Relaxed structures from a DFT study of Si on S's site in free-standing monolayer 1T-PtS2

They can include metastable forms and reference structures, such as a clean host or a free molecule. Learned potentials proposed many of the starting structures, and made any amorphous part.

A slab (Pt25S49Si), relaxed in HSE06:
75
Lattice="17.6268 0 0 -8.8134 15.2653 0 0 0 18" pbc="T T F"
S 1.737 1.033 7.7
S 5.282 1.018 7.704
S 8.818 1.021 7.708
S 12.347 1.034 7.692
S 15.866 1.083 7.661
S -0.056 4.037 7.661
S 3.527 4.066 7.677
S 7.054 4.066 7.71
S 10.596 4.063 7.713
S 14.136 4.051 7.675
S -1.772 7.109 7.692
S 1.742 7.105 7.691
S 5.284 7.123 7.704
S 8.819 7.121 7.711
S 12.356 7.112 7.713
S -3.525 10.172 7.708
S -0.006 10.172 7.698
S 3.523 10.179 7.7
S 7.05 10.181 7.704
S 10.583 10.178 7.71
S -5.291 13.236 7.704
S -1.765 13.231 7.705
S 1.764 13.238 7.698
S 8.819 13.231 7.677
S 5.294 13.257 7.691
Pt -0.015 0.029 8.893
Pt 3.508 0.011 8.918
Pt 7.049 0.003 8.927
Pt 10.588 0.008 8.922
Pt 14.125 0.042 8.905
Pt 1.73 3.052 8.893
Pt 5.275 3.053 8.924
Pt 8.825 3.053 8.935
Pt 12.377 3.057 8.927
Si 15.859 3.056 8.873
Pt -0.024 6.065 8.906
Pt 3.511 6.092 8.916
Pt 7.048 6.105 8.93
Pt 10.585 6.102 8.934
Pt 14.118 6.072 8.927
Pt -1.763 9.145 8.923
Pt 1.757 9.147 8.915
Pt -5.281 9.15 8.935
Pt 5.284 9.162 8.927
Pt 8.814 9.162 8.93
Pt -7.057 12.224 8.924
Pt -3.528 12.213 8.927
Pt 0.003 12.211 8.921
Pt 3.534 12.224 8.915
Pt 7.056 12.233 8.916
S 3.481 2.051 10.133
S 1.733 5.065 10.135
S 5.276 5.088 10.145
S -0.001 8.108 10.133
S 3.518 8.131 10.14
S -1.76 11.187 10.145
S 1.771 11.19 10.136
S 5.294 11.207 10.14
S 8.808 11.206 10.145
S -7.086 14.279 10.132
S -3.535 14.254 10.146
S 0.008 14.25 10.145
S 3.554 14.266 10.133
S 7.057 14.286 10.134
S 7.047 2.04 10.15
S 10.604 2.044 10.15
S 14.166 2.052 10.154
S -1.745 5.024 10.154
S 8.817 5.091 10.155
S 12.353 5.081 10.159
S -3.518 8.114 10.15
S 7.048 8.143 10.151
S 10.576 8.138 10.155
S -5.294 11.196 10.151
Pt -0.196 2.149 10.339

A slab (Pt25S49Si, charge +2), relaxed in HSE06:
75
Lattice="17.6268 0 0 -8.8134 15.2653 0 0 0 18" pbc="T T F"
S 8.192 13.498 7.422
S 16.106 0.131 7.545
S 12.311 0.971 7.883
S 10.56 4.077 7.944
S 14.028 4.093 7.883
S 7.004 10.136 7.91
S 5.122 13.115 7.924
S 8.795 0.983 8.01
S 3.627 4.125 8.004
S 7.058 4.067 7.988
S 5.272 7.128 8.008
S 8.829 7.136 7.956
S 12.382 7.143 8.018
S 10.579 10.254 7.982
S 1.812 1.03 8.129
S 5.295 1.003 8.085
S 0.011 4.024 8.117
S -1.733 7.114 8.081
S 1.739 7.109 8.112
S -3.499 10.184 8.064
S -0.018 10.153 8.118
S 3.464 10.157 8.079
S -1.774 13.199 8.101
S 1.725 13.164 8.059
S -5.278 13.274 8.088
Pt 5.302 15.167 9.043
Pt 12.309 3.016 9.133
Pt 6.961 12.205 9.069
Pt 8.822 3.049 9.2
Pt 7.07 6.114 9.195
Pt 10.58 6.107 9.185
Pt 5.282 9.149 9.23
Pt 8.8 9.181 9.162
Pt 12.328 9.173 9.24
Pt 1.763 15.246 9.205
Pt 5.337 3.066 9.269
Pt 15.76 3.094 9.295
Pt 0.005 6.092 9.348
Pt 3.554 6.119 9.287
Pt 14.108 6.076 9.257
Pt -1.774 9.141 9.325
Pt 1.749 9.142 9.336
Pt -3.528 12.206 9.32
Pt -0.013 12.193 9.328
Pt 3.485 12.18 9.294
Pt -7.042 12.252 9.272
Pt 8.863 15.173 9.282
Pt -1.746 15.257 9.293
Pt 3.565 0.014 9.357
Pt 1.862 3.087 9.365
Si -0.003 2.044 10.083
S 14.053 1.946 10.331
S 8.743 11.251 10.343
S 10.592 2.021 10.403
S 12.315 5.027 10.407
S 8.833 5.092 10.405
S 7.077 8.153 10.409
S 10.54 8.154 10.415
S 7.003 14.173 10.387
S 3.58 14.311 10.407
S 7.098 2.043 10.485
S -1.788 5.055 10.51
S 5.346 5.111 10.468
S -3.578 8.11 10.494
S 3.557 8.148 10.526
S -5.364 11.211 10.455
S 5.347 11.187 10.452
S 0.035 14.26 10.506
S 3.615 2.074 10.562
S 1.822 5.113 10.566
S -0.015 8.114 10.563
S -1.788 11.178 10.557
S 1.751 11.18 10.571
S -7.038 14.239 10.578
S -3.497 14.245 10.558

A slab (Pt25S49Si), relaxed in HSE06:
75
Lattice="17.6268 0 0 -8.8134 15.2653 0 0 0 18" pbc="T T F"
S 3.659 4.148 7.721
S 13.968 4.148 7.721
S 8.813 13.075 7.721
S 1.765 1.017 7.844
S 5.292 1.013 7.825
S 8.813 1.013 7.825
S 12.334 1.013 7.825
S 15.862 1.017 7.844
S 0 4.073 7.844
S 7.072 4.072 7.8
S 10.555 4.072 7.8
S -1.761 7.13 7.825
S 1.761 7.13 7.825
S 5.299 7.142 7.8
S 8.813 7.124 7.787
S 12.327 7.142 7.8
S -3.521 10.179 7.825
S 0 10.18 7.824
S 3.521 10.179 7.826
S 7.041 10.158 7.8
S 10.586 10.158 7.8
S -5.282 13.229 7.825
S -1.76 13.228 7.824
S 1.76 13.228 7.824
S 5.282 13.229 7.826
Pt 5.318 3.063 9.029
Pt 8.813 3.053 9.041
Pt 12.309 3.063 9.029
Pt 3.549 6.127 9.029
Pt 7.059 6.111 9.019
Pt 10.568 6.111 9.018
Pt 14.078 6.128 9.029
Pt 8.813 9.15 9.019
Pt -5.288 9.159 9.041
Pt 5.288 9.159 9.041
Pt 7.044 12.182 9.029
Pt 10.583 12.182 9.029
Pt 1.837 3.096 9.051
Pt 15.79 3.096 9.052
Pt 0 6.116 9.06
Pt -1.762 9.163 9.051
Pt 1.762 9.163 9.051
Pt -3.522 12.211 9.051
Pt 0 12.212 9.052
Pt 3.522 12.211 9.051
Pt 8.813 15.18 9.052
Pt -5.28 15.261 9.06
Pt -1.76 15.263 9.051
Pt 1.76 15.263 9.051
Pt 5.28 15.261 9.06
Si 0 2.036 9.818
S 5.306 5.099 10.247
S 12.321 5.099 10.247
S 8.813 11.174 10.247
S 7.057 2.031 10.279
S 10.57 2.031 10.279
S 3.568 2.057 10.265
S 14.059 2.057 10.266
S -1.803 5.114 10.265
S 1.803 5.114 10.265
S 8.813 5.094 10.252
S -3.525 8.149 10.279
S 0 8.144 10.276
S 3.525 8.149 10.279
S 7.055 8.139 10.252
S 10.572 8.139 10.252
S -5.281 11.191 10.279
S -1.761 11.195 10.278
S 1.761 11.195 10.278
S 5.281 11.191 10.279
S -7.048 14.2 10.266
S -3.523 14.247 10.276
S 0 14.246 10.278
S 3.523 14.247 10.276
S 7.048 14.2 10.266

A slab (Pt25S49Si, charge -1, net moment 1 μB), relaxed in HSE06:
75
Lattice="17.6268 0 0 -8.8134 15.2653 0 0 0 18" pbc="T T F"
S 3.687 4.164 7.71
S 13.94 4.164 7.711
S 8.813 13.043 7.709
S 5.292 1.022 7.823
S 8.813 1.024 7.829
S 12.335 1.022 7.823
S 7.077 4.077 7.823
S 10.551 4.077 7.823
S -1.768 7.125 7.823
S 1.768 7.125 7.823
S 5.307 7.143 7.823
S 8.813 7.124 7.821
S 12.32 7.143 7.823
S -3.531 10.174 7.828
S 0 10.177 7.813
S 3.531 10.174 7.828
S 7.044 10.151 7.823
S 10.583 10.151 7.823
S -5.289 13.224 7.822
S -1.763 13.23 7.813
S 1.763 13.23 7.813
S 5.289 13.224 7.823
S 1.744 1.028 7.865
S 15.883 1.028 7.865
S 0 4.05 7.865
Pt 7.051 -0.001 9.046
Pt 10.576 -0.001 9.046
Pt 5.311 3.062 9.037
Pt 12.316 3.062 9.037
Pt 3.544 6.121 9.037
Pt 7.057 6.11 9.049
Pt 10.57 6.11 9.049
Pt 14.082 6.121 9.038
Pt -1.762 9.16 9.046
Pt 1.762 9.16 9.046
Pt 8.813 9.152 9.048
Pt -3.524 12.212 9.046
Pt 0 12.212 9.039
Pt 3.524 12.212 9.046
Pt 7.047 12.188 9.036
Pt 10.579 12.188 9.036
Pt 3.526 -0.001 9.05
Pt 14.101 -0.001 9.05
Pt 1.798 3.073 9.059
Pt 8.813 3.053 9.062
Pt 15.829 3.073 9.059
Pt 0 6.107 9.051
Pt -5.288 9.159 9.061
Pt 5.288 9.159 9.061
Pt 8.813 15.225 9.058
Si 0 2.034 10.126
S 3.554 2.05 10.257
S 7.053 2.019 10.291
S 10.573 2.019 10.291
S 14.072 2.05 10.258
S -1.79 5.107 10.258
S 1.79 5.107 10.258
S 5.295 5.093 10.262
S 8.813 5.088 10.282
S 12.332 5.093 10.262
S 0 8.146 10.268
S 7.05 8.142 10.282
S 10.576 8.142 10.282
S -3.513 8.152 10.291
S 3.513 8.152 10.291
S -5.273 11.2 10.29
S -1.758 11.198 10.269
S 1.758 11.198 10.269
S 5.273 11.2 10.29
S 8.813 11.187 10.261
S -7.049 14.215 10.257
S -3.521 14.245 10.268
S 0 14.242 10.269
S 3.521 14.245 10.268
S 7.049 14.215 10.257

A slab (Pt25S49Si, charge -1, net moment 1 μB), relaxed in HSE06:
75
Lattice="17.6268 0 0 -8.8134 15.2653 0 0 0 18" pbc="T T F"
S 3.69 4.166 7.709
S 13.937 4.166 7.709
S 8.813 13.04 7.71
S 5.292 1.022 7.823
S 8.813 1.024 7.827
S 12.335 1.022 7.824
S 7.076 4.077 7.822
S 10.55 4.077 7.822
S -1.768 7.125 7.823
S 1.768 7.125 7.824
S 5.306 7.143 7.823
S 8.813 7.124 7.819
S 12.321 7.143 7.822
S -3.531 10.174 7.827
S 0 10.177 7.811
S 3.531 10.174 7.827
S 7.043 10.152 7.823
S 10.584 10.152 7.823
S -5.29 13.225 7.824
S -1.763 13.23 7.811
S 1.763 13.231 7.811
S 5.29 13.225 7.824
S 1.745 1.028 7.866
S 15.882 1.028 7.866
S 0 4.05 7.866
Pt 7.051 -0.001 9.045
Pt 10.576 -0.001 9.045
Pt 5.311 3.062 9.037
Pt 12.316 3.062 9.037
Pt 3.545 6.122 9.038
Pt 7.057 6.11 9.046
Pt 10.57 6.11 9.046
Pt 14.082 6.122 9.037
Pt -1.762 9.16 9.045
Pt 1.762 9.16 9.045
Pt 8.813 9.152 9.047
Pt -3.524 12.213 9.045
Pt 0 12.212 9.037
Pt 3.524 12.213 9.046
Pt 7.047 12.188 9.038
Pt 10.58 12.188 9.038
Pt 3.526 0 9.052
Pt 14.101 0 9.052
Pt 1.798 3.074 9.058
Pt 8.813 3.053 9.061
Pt 15.828 3.074 9.058
Pt 0 6.107 9.052
Pt -5.287 9.16 9.061
Pt 5.287 9.16 9.061
Pt 8.813 15.224 9.058
Si 0 2.036 10.122
S 7.053 2.019 10.291
S 10.573 2.019 10.291
S 3.554 2.05 10.258
S 14.073 2.051 10.258
S -1.79 5.106 10.258
S 1.79 5.106 10.258
S 5.296 5.093 10.261
S 8.813 5.088 10.28
S 12.331 5.093 10.261
S 0 8.148 10.268
S 7.051 8.142 10.28
S 10.576 8.142 10.28
S -3.512 8.152 10.29
S 3.512 8.152 10.291
S -5.272 11.2 10.291
S -1.757 11.198 10.267
S 1.757 11.198 10.268
S 5.272 11.201 10.291
S 8.814 11.186 10.262
S -7.049 14.215 10.258
S -3.52 14.245 10.268
S 0 14.242 10.268
S 3.52 14.245 10.268
S 7.049 14.215 10.258

A slab (Pt25S49Si, charge -2), relaxed in HSE06:
75
Lattice="17.6268 0 0 -8.8134 15.2653 0 0 0 18" pbc="T T F"
S 3.753 4.203 7.632
S 13.874 4.202 7.632
S 8.813 12.966 7.631
S 1.729 1.037 7.843
S 5.29 1.029 7.781
S 8.813 1.035 7.788
S 12.336 1.029 7.781
S 15.898 1.037 7.843
S 0 4.033 7.843
S 7.083 4.08 7.798
S 10.544 4.08 7.798
S -1.773 7.121 7.781
S 1.773 7.121 7.781
S 5.312 7.147 7.798
S 8.813 7.124 7.799
S 12.315 7.147 7.798
S 7.042 10.144 7.798
S 10.585 10.144 7.798
S -3.54 10.169 7.788
S 0 10.173 7.756
S 3.54 10.169 7.788
S -5.296 13.223 7.781
S -1.766 13.232 7.756
S 1.766 13.232 7.756
S 5.296 13.223 7.781
Pt 0 0.003 9.04
Pt 3.519 0.004 9.007
Pt 7.049 -0.001 8.998
Pt 10.578 -0.001 8.998
Pt 14.107 0.004 9.006
Pt -1.76 3.052 9.039
Pt 1.76 3.052 9.039
Pt 5.307 3.064 8.999
Pt 8.813 3.051 9.037
Pt 12.319 3.064 8.999
Pt 0 6.1 9.006
Pt 3.544 6.118 8.999
Pt 7.056 6.109 9.024
Pt 10.571 6.109 9.024
Pt 14.083 6.118 8.999
Pt -5.286 9.16 9.037
Pt -1.761 9.158 8.998
Pt 1.761 9.158 8.998
Pt 5.286 9.16 9.037
Pt 8.813 9.153 9.025
Pt -3.525 12.214 8.998
Pt 0 12.212 8.981
Pt 3.525 12.214 8.998
Pt 7.05 12.19 8.999
Pt 10.576 12.19 8.999
S 3.542 2.05 10.21
S 14.085 2.05 10.209
S -1.784 5.095 10.209
S 1.784 5.095 10.209
S 5.289 5.089 10.228
S 12.338 5.089 10.228
S 0 8.152 10.221
S -1.753 11.201 10.216
S 1.753 11.201 10.216
S 8.813 11.193 10.228
S -7.055 14.226 10.21
S -3.517 14.243 10.221
S 0 14.236 10.216
S 3.516 14.243 10.221
S 7.055 14.226 10.21
S 7.049 2.006 10.262
S 10.578 2.006 10.262
S 8.813 5.085 10.26
S 7.047 8.144 10.26
S 10.579 8.143 10.26
S -3.499 8.155 10.262
S 3.499 8.155 10.262
S -5.263 11.211 10.262
S 5.263 11.211 10.262
Si 0 2.035 10.369

A slab (Pt25S49Si, charge +2, net moment 2 μB), relaxed in rev-vdW-DF2:
75
Lattice="17.756 0 0 -8.878 15.3771 0 0 0 18" pbc="T T F"
S 3.636 4.15 7.684
S 7.117 4.095 7.722
S 10.639 4.095 7.723
S 14.119 4.15 7.684
S 5.329 7.191 7.722
S 8.878 7.176 7.705
S 12.427 7.191 7.723
S 7.09 10.242 7.723
S 10.666 10.242 7.723
S 8.878 13.229 7.686
S 5.309 1.01 7.771
S 8.878 1.017 7.756
S 12.447 1.01 7.772
S -1.754 7.169 7.772
S 1.753 7.169 7.771
S -3.544 10.255 7.756
S 0 10.254 7.769
S 3.544 10.256 7.756
S -5.322 13.349 7.772
S -1.773 13.325 7.769
S 1.773 13.326 7.77
S 5.323 13.35 7.772
S 1.767 1.029 7.854
S 15.988 1.031 7.856
S -0.001 4.092 7.855
Pt 7.104 -0.001 9.009
Pt 10.652 -0.001 9.01
Pt 5.335 3.089 8.977
Pt 8.878 3.075 8.99
Pt 12.421 3.088 8.978
Pt 3.567 6.151 8.976
Pt 7.108 6.154 8.958
Pt 10.648 6.154 8.959
Pt 14.189 6.152 8.977
Pt -5.326 9.226 8.991
Pt -1.775 9.228 9.01
Pt 1.775 9.228 9.009
Pt 5.326 9.226 8.99
Pt 8.878 9.22 8.959
Pt -3.549 12.301 9.01
Pt 0 12.302 9.016
Pt 3.549 12.301 9.01
Pt 7.11 12.288 8.978
Pt 10.646 12.288 8.978
Pt 1.848 3.117 9.119
Pt 15.906 3.119 9.121
Pt 0 6.165 9.062
Pt 8.878 15.293 9.12
Pt -5.315 15.37 9.062
Pt 5.315 15.37 9.064
Si -0.001 2.051 9.924
S 7.097 2.064 10.235
S 10.659 2.064 10.236
S 5.348 5.138 10.225
S 8.878 5.139 10.214
S 12.408 5.138 10.226
S -3.56 8.19 10.236
S 3.56 8.189 10.235
S 7.114 8.194 10.214
S 10.642 8.194 10.214
S -5.341 11.274 10.236
S 5.341 11.274 10.236
S 8.878 11.252 10.226
S 3.615 2.062 10.313
S 14.14 2.062 10.316
S -1.817 5.177 10.316
S 1.817 5.176 10.314
S 0 8.218 10.269
S -1.782 11.273 10.255
S 1.782 11.273 10.254
S -7.08 14.291 10.315
S -3.537 14.344 10.269
S 3.537 14.344 10.27
S 7.08 14.291 10.316
S 0 14.359 10.254

A slab (Pt25S49Si, charge +1, net moment 1 μB), relaxed in rev-vdW-DF2:
75
Lattice="17.756 0 0 -8.878 15.3771 0 0 0 18" pbc="T T F"
S 10.636 4.088 7.749
S 3.65 4.163 7.695
S 14.106 4.159 7.691
S 5.333 7.183 7.737
S 8.879 7.168 7.724
S 12.424 7.184 7.736
S 7.095 10.238 7.738
S 10.663 10.237 7.74
S 8.875 13.211 7.697
S 5.31 1.018 7.791
S 8.876 1.019 7.781
S 12.442 1.016 7.787
S -0.005 4.122 7.839
S 7.12 4.088 7.751
S -1.764 7.185 7.773
S 1.763 7.185 7.776
S -3.548 10.261 7.768
S -0.002 10.265 7.777
S 3.546 10.26 7.767
S -5.328 13.344 7.789
S -1.777 13.334 7.782
S 1.772 13.333 7.782
S 5.323 13.341 7.789
S 1.759 1.046 7.854
S 15.986 1.044 7.853
Pt 7.099 0.003 9.029
Pt 10.654 0.002 9.028
Pt 5.334 3.091 9.002
Pt 8.879 3.072 9.017
Pt 12.424 3.089 8.997
Pt 7.11 6.149 8.98
Pt 10.649 6.149 8.979
Pt 3.565 6.168 8.997
Pt 14.192 6.161 8.991
Pt -5.326 9.223 9
Pt -1.777 9.238 9.018
Pt 1.775 9.239 9.019
Pt 5.326 9.223 8.998
Pt 8.879 9.212 8.976
Pt -3.553 12.305 9.023
Pt -0.002 12.309 9.027
Pt 3.548 12.303 9.023
Pt 7.094 12.27 9.004
Pt 10.656 12.272 9.003
Pt 3.55 -0.001 9.066
Pt 1.821 3.142 9.101
Pt 15.931 3.134 9.103
Pt 0 6.183 9.054
Pt 8.87 15.29 9.101
Pt 5.321 15.373 9.065
Si 0.006 2.015 9.934
S 5.341 5.144 10.242
S 8.88 5.136 10.239
S 12.417 5.14 10.241
S -3.554 8.195 10.25
S 7.108 8.193 10.228
S 10.649 8.191 10.229
S 8.876 11.242 10.236
S 3.59 2.075 10.305
S 7.096 2.061 10.268
S 10.664 2.061 10.265
S 14.165 2.069 10.309
S -1.805 5.181 10.305
S 1.808 5.185 10.302
S -0.001 8.228 10.275
S 3.554 8.203 10.252
S -5.327 11.262 10.259
S -1.781 11.28 10.267
S 1.776 11.281 10.268
S 5.323 11.262 10.258
S -7.095 14.281 10.296
S -3.55 14.349 10.279
S 3.544 14.347 10.28
S 7.087 14.278 10.297
S -0.002 14.361 10.272

A slab (Pt25S49Si), relaxed in rev-vdW-DF2:
75
Lattice="17.756 0 0 -8.878 15.3771 0 0 0 18" pbc="T T F"
S 3.676 4.172 7.704
S 14.08 4.173 7.705
S 8.879 13.181 7.7
S 1.777 1.025 7.843
S 5.328 1.02 7.807
S 8.878 1.02 7.801
S 12.427 1.02 7.806
S 15.98 1.025 7.842
S 0 4.102 7.845
S 7.12 4.099 7.773
S 10.637 4.1 7.774
S -1.771 7.18 7.81
S 1.77 7.18 7.807
S 5.335 7.191 7.772
S 8.879 7.176 7.758
S 12.422 7.191 7.776
S 7.093 10.236 7.771
S 10.664 10.236 7.774
S -3.546 10.254 7.803
S -0.001 10.254 7.803
S 3.546 10.254 7.799
S -5.32 13.329 7.808
S -1.773 13.325 7.803
S 1.772 13.325 7.801
S 5.321 13.329 7.804
Pt 5.354 3.084 9.029
Pt 8.878 3.076 9.034
Pt 12.403 3.084 9.03
Pt 3.572 6.17 9.029
Pt 7.11 6.155 9.01
Pt 10.646 6.155 9.012
Pt 14.184 6.17 9.032
Pt -5.327 9.226 9.036
Pt 1.775 9.23 9.049
Pt 5.327 9.226 9.032
Pt 8.878 9.218 9.01
Pt 3.548 12.3 9.047
Pt 7.096 12.274 9.026
Pt 10.66 12.274 9.029
Pt -1.772 15.375 9.05
Pt 1.772 15.375 9.049
Pt 1.841 3.113 9.085
Pt 15.915 3.113 9.084
Pt 0 6.162 9.07
Pt -1.775 9.23 9.052
Pt -3.548 12.3 9.051
Pt 0 12.302 9.051
Pt 8.878 15.3 9.081
Pt -5.317 15.372 9.069
Pt 5.317 15.371 9.066
Si 0 2.048 9.914
S 7.109 2.049 10.295
S 10.648 2.048 10.295
S 3.6 2.07 10.297
S 14.156 2.068 10.296
S 5.347 5.137 10.264
S 8.877 5.132 10.265
S 12.409 5.136 10.266
S -1.817 5.158 10.299
S 1.818 5.159 10.298
S -3.553 8.207 10.297
S 0.001 8.209 10.3
S 3.554 8.208 10.293
S 7.107 8.199 10.263
S 10.648 8.199 10.265
S -5.323 11.273 10.296
S -1.775 11.277 10.297
S 1.776 11.277 10.295
S 5.323 11.272 10.291
S 8.877 11.255 10.263
S -7.096 14.299 10.296
S -3.544 14.349 10.299
S 3.545 14.348 10.296
S 7.095 14.299 10.293
S 0.001 14.351 10.296

A slab (Pt25S49Si, charge -1, net moment 1 μB), relaxed in rev-vdW-DF2:
75
Lattice="17.756 0 0 -8.878 15.3771 0 0 0 18" pbc="T T F"
S 3.708 4.191 7.692
S 14.049 4.19 7.693
S 8.878 13.147 7.695
S 5.327 1.028 7.807
S 8.878 1.031 7.805
S 12.429 1.028 7.807
S 7.124 4.105 7.797
S 10.632 4.105 7.797
S -1.778 7.175 7.806
S 1.778 7.175 7.806
S 5.342 7.193 7.796
S 8.878 7.176 7.792
S 12.414 7.193 7.796
S -3.556 10.249 7.804
S 3.556 10.249 7.805
S 7.095 10.231 7.797
S 10.66 10.231 7.797
S 0 10.251 7.791
S -5.329 13.325 7.807
S -1.776 13.327 7.791
S 1.776 13.327 7.791
S 5.329 13.325 7.808
S 1.753 1.037 7.865
S 16.003 1.037 7.866
S 0 4.075 7.863
Pt 7.103 -0.001 9.044
Pt 10.653 -0.001 9.045
Pt 5.347 3.083 9.039
Pt 12.409 3.083 9.039
Pt 3.568 6.165 9.038
Pt 7.108 6.154 9.04
Pt 10.648 6.154 9.04
Pt 14.188 6.165 9.038
Pt -1.775 9.228 9.044
Pt 1.775 9.228 9.044
Pt 8.878 9.22 9.04
Pt -3.55 12.302 9.045
Pt 0 12.302 9.037
Pt 3.55 12.302 9.045
Pt 7.099 12.28 9.04
Pt 10.657 12.28 9.04
Pt 3.553 -0.001 9.061
Pt 14.203 -0.001 9.062
Pt 1.804 3.092 9.088
Pt 8.878 3.075 9.055
Pt 15.952 3.092 9.089
Pt 0 6.153 9.059
Pt -5.327 9.226 9.054
Pt 5.327 9.226 9.055
Pt 8.878 15.344 9.092
Si 0 2.051 10.194
S 7.105 2.036 10.307
S 10.651 2.036 10.307
S 3.584 2.066 10.289
S 14.171 2.066 10.289
S -1.805 5.148 10.288
S 1.805 5.147 10.287
S 5.336 5.131 10.279
S 8.878 5.126 10.293
S 12.42 5.131 10.279
S -3.54 8.21 10.307
S 0 8.211 10.29
S 3.54 8.21 10.307
S 7.103 8.201 10.293
S 10.653 8.201 10.293
S -5.313 11.281 10.308
S -1.771 11.279 10.286
S 1.771 11.279 10.286
S 5.313 11.281 10.308
S 8.878 11.265 10.281
S -7.098 14.315 10.291
S -3.543 14.347 10.291
S 0 14.346 10.286
S 3.543 14.347 10.291
S 7.098 14.315 10.291

A slab (Pt25S49Si, charge -2), relaxed in rev-vdW-DF2:
75
Lattice="17.756 0 0 -8.878 15.3771 0 0 0 18" pbc="T T F"
S 3.775 4.23 7.61
S 13.981 4.23 7.61
S 8.878 13.069 7.61
S 0 10.249 7.743
S -1.778 13.328 7.742
S 1.778 13.328 7.742
S 1.741 1.045 7.816
S 5.329 1.035 7.762
S 8.878 1.04 7.771
S 12.427 1.034 7.762
S 16.015 1.045 7.815
S 0 4.061 7.816
S 7.131 4.108 7.774
S 10.625 4.108 7.774
S -1.785 7.173 7.762
S 1.785 7.173 7.763
S 5.348 7.197 7.775
S 8.878 7.176 7.776
S 12.408 7.197 7.774
S -3.564 10.244 7.771
S 3.564 10.244 7.771
S 7.094 10.223 7.775
S 10.661 10.223 7.774
S -5.334 13.32 7.762
S 5.334 13.32 7.762
Pt 0 0.011 9.042
Pt 3.546 0.003 9.006
Pt 7.101 -0.001 9.001
Pt 10.655 -0.001 9.001
Pt 14.21 0.003 9.005
Pt -1.766 3.07 9.042
Pt 1.766 3.07 9.043
Pt 5.343 3.084 8.999
Pt 8.878 3.074 9.035
Pt 12.413 3.084 8.999
Pt 0 6.144 9.006
Pt 3.567 6.16 9
Pt 7.107 6.154 9.021
Pt 10.649 6.154 9.021
Pt 14.189 6.16 8.999
Pt -5.326 9.227 9.035
Pt -1.774 9.225 9.002
Pt 1.774 9.225 9.002
Pt 5.326 9.227 9.035
Pt 8.878 9.221 9.021
Pt -3.551 12.304 9.001
Pt 0 12.302 8.989
Pt 3.551 12.304 9.001
Pt 7.102 12.283 8.999
Pt 10.654 12.283 8.999
S 3.562 2.067 10.227
S 14.194 2.067 10.226
S -1.796 5.126 10.227
S 1.795 5.126 10.227
S 5.328 5.126 10.247
S 12.429 5.126 10.247
S 0 8.208 10.244
S -1.768 11.281 10.242
S 1.768 11.281 10.242
S 8.878 11.276 10.247
S -7.112 14.335 10.227
S -3.545 14.348 10.243
S 0 14.343 10.241
S 3.545 14.348 10.243
S 7.112 14.335 10.227
S 7.096 2.024 10.281
S 10.66 2.024 10.281
S 8.878 5.122 10.276
S -3.526 8.209 10.281
S 3.526 8.209 10.282
S 7.099 8.203 10.276
S 10.657 8.203 10.276
S -5.308 11.295 10.281
S 5.307 11.295 10.282
Si 0 2.05 10.39
